DFT results

Al3IrTi2 (space group R-3m, rhombohedral) | SevenNet-0 (machine-learned potential) | volume 16 Å^3/atom